Computed values

Crystal & Symmetry & System & Method & Remark & Formation energy (E$_{F}$ = E$_{g}$/2) [eV] \\
\hline
2H-AgCoO2 & P63/mmc & Sr on Ag's site, in the growth that favours it most & r2SCAN with HSE06 band edges & further charges may be stable & 3.26 \\